Relaxed structures from a DFT study of S substituting for Si at the coincidence interface of C54 TiSi2(001) with N-terminated TiN(111)

They can include metastable forms and reference structures, such as a clean host or a free molecule. Learned potentials proposed many of the starting structures, and made any amorphous part.

A slab (N76SSi79Ti97), relaxed in r2SCAN with the first 59 atoms held:
253
Lattice="11.873 4.1324 0 2.3153 12.3972 0 0 0 33.91" pbc="T T F"
Ti 6.746 12.921 12.448
Ti 1.578 0.713 12.522
Ti 6.043 2.951 12.542
Ti 7.681 5.336 12.515
Ti 4.798 5.538 12.549
Ti 12.162 7.48 12.549
Ti 9.275 7.725 12.517
Ti 6.421 7.929 12.505
Ti 3.5 8.15 12.505
Ti 7.993 10.312 12.549
Ti 5.175 10.5 12.481
Ti 3.167 3.127 12.57
Ti 10.599 5.1 12.567
Ti 1.856 5.755 12.616
Ti 10.864 10.109 12.579
Ti 2.295 10.737 12.608
Ti 12.488 12.507 12.615
Ti 9.603 12.75 12.583
Ti 11.27 15.127 12.567
N 4.554 2.164 13.589
N 1.678 2.338 13.645
N 10.671 6.753 13.614
N 7.794 7.007 13.595
N 2.052 7.411 13.627
N 6.182 4.607 13.705
N 6.521 9.55 13.667
N 10.901 11.841 13.749
N 5.36 12.186 13.702
N 9.073 4.479 13.825
N 9.327 9.389 13.814
N 3.772 9.729 13.78
N 8.017 12.063 13.768
N 2.46 12.357 13.805
N 9.78 14.42 13.758
N 12.162 9.112 13.855
N 12.675 14.261 13.866
N 3.288 4.793 14.218
N 4.884 7.175 14.187
Si 6.691 12.444 15.05
Si 4.202 8.616 15.145
Ti 4.228 11.303 15.128
Ti 9.151 11.1 15.164
Ti 4.386 2.995 15.349
Si 9.044 5.598 15.298
Si 4.327 5.831 15.348
Ti 6.818 7.095 15.321
Ti 11.35 15.359 15.311
Si 1.913 1.937 15.376
Si 6.701 4.378 15.406
Ti 11.506 7.205 15.37
Si 9.211 8.439 15.38
Si 6.61 9.917 15.395
Si 11.436 12.152 15.444
Si 13.279 13.705 15.445
Si 9.079 14.273 15.39
Si 11.72 4.642 15.452
Ti 1.909 7.104 15.523
Si 11.635 9.757 15.483
Si 2.072 4.324 15.581
N 0.057 0.026 6.519
N 4.558 2.206 6.512
N 1.672 2.425 6.52
N 9.057 4.37 6.523
N 6.173 4.591 6.523
N 3.288 4.813 6.53
N 10.67 6.77 6.522
N 7.788 6.982 6.512
N 4.9 7.196 6.518
N 2.019 7.417 6.543
N 12.283 9.168 6.538
N 9.408 9.379 6.518
N 6.522 9.592 6.504
N 3.632 9.807 6.517
N 11.026 11.769 6.539
N 8.145 11.99 6.509
N 5.254 12.208 6.5
N 12.634 14.158 6.536
N 9.763 14.379 6.526
Ti 3.053 1.477 7.331
Ti 12.047 5.822 7.35
Ti 9.166 6.039 7.343
Ti 6.284 6.261 7.342
Ti 7.902 8.651 7.332
Ti 5.017 8.867 7.333
Ti 9.516 11.044 7.348
Ti 6.636 11.263 7.318
Ti 3.754 11.476 7.332
Ti 8.251 13.658 7.337
Ti 7.549 3.651 7.351
Ti 4.666 3.869 7.351
Ti 1.787 4.086 7.361
Ti 3.4 6.478 7.363
Ti 10.783 8.431 7.354
Ti 2.137 9.083 7.37
Ti 12.395 10.827 7.383
Ti 11.133 13.433 7.368
Ti 12.748 15.825 7.355
N 1.559 0.751 8.874
N 6.064 2.924 8.875
N 3.172 3.153 8.881
N 10.56 5.099 8.887
N 7.687 5.311 8.879
N 4.786 5.532 8.894
N 1.904 5.752 8.906
N 12.167 7.501 8.886
N 9.288 7.712 8.881
N 6.401 7.917 8.867
N 3.519 8.138 8.886
N 10.9 10.106 8.911
N 8.028 10.32 8.868
N 5.136 10.54 8.858
N 2.256 10.748 8.89
N 12.513 12.495 8.912
N 9.646 12.714 8.892
N 6.759 12.938 8.865
N 11.265 15.103 8.901
Ti 4.561 2.233 10.02
Ti 1.672 2.424 10.043
Ti 9.066 4.371 10.035
Ti 10.676 6.762 10.038
Ti 7.778 6.968 10.024
Ti 4.896 7.191 10.023
Ti 9.405 9.376 10.03
Ti 6.517 9.588 10.017
Ti 3.637 9.8 10.036
Ti 8.145 11.987 10.008
Ti 5.249 12.2 9.985
Ti 9.763 14.391 10.037
Ti 6.174 4.596 10.07
Ti 3.294 4.815 10.069
Ti 2.022 7.401 10.095
Ti 12.289 9.164 10.065
Ti 11.026 11.773 10.091
Ti 2.378 12.409 10.059
Ti 12.65 14.152 10.069
N 6.644 11.252 11.228
N 3.059 1.485 11.259
N 7.57 3.651 11.299
N 4.665 3.881 11.309
N 1.793 4.089 11.321
N 12.067 5.813 11.29
N 9.186 6.041 11.294
N 6.272 6.253 11.291
N 3.397 6.466 11.327
N 10.784 8.451 11.299
N 7.893 8.651 11.267
N 5.026 8.847 11.255
N 2.134 9.08 11.327
N 9.498 11.058 11.322
N 3.772 11.46 11.295
N 11.129 13.45 11.332
N 8.259 13.67 11.264
N 12.772 15.82 11.328
N 12.388 10.828 11.353
Ti 3.096 9.143 17.39
Ti 7.891 9.147 17.448
Si 7.864 11.867 17.382
Ti 5.553 13.317 17.378
Ti 10.239 13.293 17.434
Si 5.58 2.358 17.544
Ti 10.285 5.043 17.475
Ti 5.538 5.09 17.5
Si 3.244 6.442 17.546
Si 5.497 7.818 17.523
Si 10.283 10.496 17.516
Si 5.517 10.632 17.487
Si 3.066 11.85 17.47
Si 12.644 14.767 17.532
Si 0.851 2.331 17.606
Si 3.205 3.673 17.551
Si 7.867 3.659 17.551
Si 7.985 6.471 17.585
Si 10.255 7.738 17.587
Ti 12.714 9.17 17.64
Si 12.575 11.85 17.686
Ti 7.873 13.276 19.53
Si 3.18 2.297 19.593
Ti 3.169 5.045 19.631
Si 3.201 10.535 19.621
Si 7.913 10.578 19.585
Si 5.449 11.905 19.616
Si 10.252 11.879 19.588
Si 10.268 14.71 19.648
Ti 0.798 0.862 19.654
Si 0.786 3.591 19.716
Si 5.496 3.647 19.665
Si 10.215 3.691 19.677
Ti 7.887 5.059 19.716
Si 10.322 6.434 19.692
Si 5.527 6.506 19.696
Si 3.113 7.782 19.689
Si 7.867 7.789 19.702
Ti 5.512 9.199 19.679
Ti 10.321 9.157 19.689
Si 12.747 10.576 19.742
Ti 12.622 13.335 19.682
Si 9.05 12.611 21.64
Si 6.541 13.806 21.552
Si 9.049 9.82 21.73
Ti 13.809 15.355 21.736
Ti 6.731 3.036 21.824
Si 4.434 4.558 21.767
Si 1.965 5.494 21.796
Si 6.667 5.838 21.846
Si 11.541 5.815 21.788
Si 2.071 8.64 21.769
Ti 6.716 11.249 21.794
Ti 11.457 11.256 21.792
Si 4.319 12.6 21.826
Si 11.39 13.99 21.831
Ti 2.084 2.95 21.86
Si 9.125 4.442 21.861
Ti 9.145 7.133 21.934
Si 11.549 8.449 21.869
Si 6.732 8.551 21.874
Si 4.276 9.887 21.911
Ti 4.281 7.161 21.995
Si 4.456 2.746 23.39
Si 1.719 7.074 23.586
Si 11.594 4.452 23.746
Si 9.069 13.738 23.718
Ti 9.08 11.225 23.754
Si 6.899 4.653 23.886
Si 11.325 10.005 23.907
Si 11.325 12.694 23.945
Ti 3.192 4.819 24.043
Si 8.785 8.751 23.993
Ti 11.253 15.417 23.985
Si 9.226 5.665 24.117
Ti 6.693 7.2 24.085
Si 4.617 8.814 24.133
Si 6.675 10.043 24.113
Ti 4.341 11.437 24.103
Si 13.611 14.419 24.066
Si 10.888 7.542 24.161
Si 1.326 3.044 24.422
Si 7.138 12.764 25.117
Ti 5.941 2.934 25.444
Ti 3.36 7.082 25.503
Si 1.017 1.033 25.63
Si 1.193 5.328 25.596
Si 5.293 5.399 25.605
Si 3.127 9.735 25.852
Ti 9.676 12.724 25.988
Ti 10.627 4.01 26.052
Si 8.134 7.891 26.135
Ti 10.379 9.411 26.085
Si 7.996 10.598 26.069
Ti 12.487 13.203 26.127
Ti 7.842 5.219 26.173
Si 10.15 6.616 26.443
Si 10.696 15.125 26.579
S 11.255 11.536 27.318

A slab (N76Si80Ti97), relaxed in r2SCAN with the first 59 atoms held:
253
Lattice="11.873 4.1324 0 2.3153 12.3972 0 0 0 33.91" pbc="T T F"
Ti 6.746 12.921 12.448
Ti 1.578 0.713 12.522
Ti 6.043 2.951 12.542
Ti 7.681 5.336 12.515
Ti 4.798 5.538 12.549
Ti 12.162 7.48 12.549
Ti 9.275 7.725 12.517
Ti 6.421 7.929 12.505
Ti 3.5 8.15 12.505
Ti 7.993 10.312 12.549
Ti 5.175 10.5 12.481
Ti 3.167 3.127 12.57
Ti 10.599 5.1 12.567
Ti 1.856 5.755 12.616
Ti 10.864 10.109 12.579
Ti 2.295 10.737 12.608
Ti 12.488 12.507 12.615
Ti 9.603 12.75 12.583
Ti 11.27 15.127 12.567
N 4.554 2.164 13.589
N 1.678 2.338 13.645
N 10.671 6.753 13.614
N 7.794 7.007 13.595
N 2.052 7.411 13.627
N 6.182 4.607 13.705
N 6.521 9.55 13.667
N 10.901 11.841 13.749
N 5.36 12.186 13.702
N 9.073 4.479 13.825
N 9.327 9.389 13.814
N 3.772 9.729 13.78
N 8.017 12.063 13.768
N 2.46 12.357 13.805
N 9.78 14.42 13.758
N 12.162 9.112 13.855
N 12.675 14.261 13.866
N 3.288 4.793 14.218
N 4.884 7.175 14.187
Si 6.691 12.444 15.05
Si 4.202 8.616 15.145
Ti 4.228 11.303 15.128
Ti 9.151 11.1 15.164
Ti 4.386 2.995 15.349
Si 9.044 5.598 15.298
Si 4.327 5.831 15.348
Ti 6.818 7.095 15.321
Ti 11.35 15.359 15.311
Si 1.913 1.937 15.376
Si 6.701 4.378 15.406
Ti 11.506 7.205 15.37
Si 9.211 8.439 15.38
Si 6.61 9.917 15.395
Si 11.436 12.152 15.444
Si 13.279 13.705 15.445
Si 9.079 14.273 15.39
Si 11.72 4.642 15.452
Ti 1.909 7.104 15.523
Si 11.635 9.757 15.483
Si 2.072 4.324 15.581
N 0.057 0.026 6.519
N 4.558 2.206 6.512
N 1.671 2.425 6.519
N 9.057 4.37 6.523
N 6.172 4.591 6.523
N 3.288 4.813 6.53
N 10.67 6.77 6.522
N 7.788 6.981 6.512
N 4.9 7.196 6.518
N 2.019 7.417 6.542
N 12.282 9.168 6.538
N 9.408 9.379 6.518
N 6.521 9.592 6.503
N 3.631 9.807 6.517
N 11.025 11.769 6.539
N 8.145 11.99 6.509
N 5.254 12.208 6.5
N 12.634 14.158 6.536
N 9.763 14.379 6.526
Ti 3.053 1.477 7.331
Ti 12.047 5.822 7.349
Ti 9.166 6.039 7.343
Ti 6.283 6.261 7.342
Ti 7.902 8.651 7.332
Ti 5.016 8.867 7.333
Ti 9.515 11.044 7.347
Ti 6.635 11.263 7.317
Ti 3.754 11.476 7.332
Ti 8.251 13.658 7.337
Ti 7.549 3.651 7.351
Ti 4.666 3.869 7.351
Ti 1.786 4.086 7.361
Ti 3.399 6.478 7.363
Ti 10.782 8.431 7.354
Ti 2.136 9.083 7.37
Ti 12.395 10.826 7.383
Ti 11.132 13.433 7.368
Ti 12.747 15.825 7.355
N 1.559 0.751 8.874
N 6.063 2.924 8.875
N 3.171 3.152 8.88
N 10.56 5.099 8.886
N 7.686 5.311 8.879
N 4.786 5.532 8.894
N 1.904 5.752 8.906
N 12.166 7.501 8.885
N 9.287 7.711 8.881
N 6.4 7.917 8.867
N 3.518 8.138 8.886
N 10.9 10.106 8.91
N 8.028 10.32 8.867
N 5.135 10.54 8.858
N 2.256 10.748 8.89
N 12.513 12.495 8.912
N 9.645 12.714 8.891
N 6.758 12.938 8.865
N 11.265 15.103 8.9
Ti 4.561 2.233 10.019
Ti 1.671 2.424 10.043
Ti 9.066 4.371 10.035
Ti 10.676 6.762 10.037
Ti 7.777 6.968 10.024
Ti 4.896 7.191 10.023
Ti 9.405 9.376 10.03
Ti 6.517 9.588 10.017
Ti 3.637 9.8 10.036
Ti 8.145 11.987 10.008
Ti 5.249 12.2 9.985
Ti 9.763 14.391 10.037
Ti 6.174 4.596 10.07
Ti 3.294 4.816 10.069
Ti 2.021 7.401 10.095
Ti 12.288 9.164 10.065
Ti 11.026 11.773 10.091
Ti 2.377 12.409 10.059
Ti 12.65 14.152 10.068
N 6.643 11.252 11.228
N 3.059 1.485 11.259
N 7.569 3.651 11.299
N 4.665 3.881 11.309
N 1.793 4.089 11.32
N 12.067 5.813 11.29
N 9.186 6.041 11.294
N 6.272 6.252 11.291
N 3.396 6.466 11.327
N 10.784 8.45 11.298
N 7.893 8.651 11.267
N 5.025 8.847 11.256
N 2.134 9.08 11.328
N 9.498 11.059 11.323
N 3.772 11.461 11.295
N 11.129 13.45 11.332
N 8.259 13.67 11.264
N 12.772 15.82 11.328
N 12.388 10.828 11.353
Ti 7.893 9.148 17.447
Ti 3.098 9.151 17.392
Si 7.869 11.866 17.386
Ti 5.557 13.319 17.372
Ti 10.245 13.295 17.445
Si 3.205 3.671 17.548
Ti 10.288 5.044 17.479
Ti 5.537 5.089 17.497
Si 3.241 6.443 17.54
Si 5.503 7.817 17.516
Si 10.284 10.497 17.518
Si 5.516 10.635 17.48
Si 3.063 11.859 17.479
Si 12.651 14.779 17.534
Si 0.851 2.329 17.604
Si 5.586 2.364 17.551
Si 7.867 3.663 17.556
Si 7.989 6.464 17.586
Si 10.255 7.73 17.594
Ti 12.714 9.172 17.641
Si 12.58 11.855 17.687
Ti 7.896 13.275 19.536
Si 3.191 2.288 19.579
Ti 3.174 5.046 19.619
Si 3.201 10.549 19.633
Si 7.929 10.572 19.588
Si 5.469 11.912 19.602
Si 10.26 11.874 19.604
Ti 0.791 0.875 19.665
Si 0.774 3.592 19.709
Si 5.488 3.654 19.674
Si 10.212 3.692 19.698
Ti 7.889 5.053 19.728
Si 10.335 6.426 19.718
Si 5.537 6.506 19.68
Si 3.117 7.786 19.664
Si 7.876 7.785 19.699
Ti 5.515 9.201 19.66
Ti 10.321 9.152 19.692
Si 12.734 10.581 19.743
Ti 12.617 13.345 19.68
Si 10.28 14.72 19.666
Si 6.572 13.815 21.542
Si 2.098 8.686 21.736
Si 9.068 9.805 21.745
Si 9.069 12.607 21.671
Ti 2.081 2.916 21.828
Ti 6.708 3.022 21.84
Si 4.392 4.573 21.792
Si 1.951 5.439 21.75
Si 6.64 5.819 21.838
Si 6.745 8.558 21.847
Ti 6.735 11.242 21.789
Ti 11.47 11.261 21.827
Si 4.357 12.609 21.769
Ti 13.829 15.406 21.776
Si 9.104 4.432 21.892
Si 11.574 5.815 21.893
Ti 9.117 7.107 21.935
Ti 4.29 7.165 21.936
Si 11.518 8.392 21.883
Si 4.316 9.885 21.898
Si 11.406 14.002 21.859
Si 4.426 2.771 23.37
Si 1.753 7.056 23.407
Ti 9.143 11.203 23.782
Si 9.132 13.732 23.755
Si 11.492 4.383 23.885
Si 6.797 4.624 23.88
Si 11.352 9.863 23.873
Ti 6.655 7.197 24.044
Si 8.774 8.718 23.975
Ti 4.463 11.461 24.001
Si 11.423 12.676 24.026
Si 13.66 14.321 23.981
Ti 11.287 15.392 24.047
Ti 2.956 4.695 24.084
Si 9.062 5.678 24.147
Si 4.582 8.784 24.14
Si 6.688 10.006 24.106
Si 1.208 2.57 24.248
Si 10.838 7.41 24.293
Si 7.191 12.747 25.102
Ti 5.84 2.933 25.431
Si 5.044 5.429 25.517
Ti 2.969 7.154 25.541
Si 0.986 0.68 25.744
Si 1.015 5.091 25.701
Si 3.214 9.845 25.798
Ti 9.758 12.742 26.017
Si 7.937 8.017 26.114
Ti 10.286 9.334 26.053
Si 8.059 10.634 26.098
Ti 10.318 4.362 26.193
Ti 7.569 5.33 26.166
Ti 12.543 13.732 26.167
Si 12.037 11.346 26.377
Si 9.895 6.788 26.638
Si 10.509 15.235 26.651
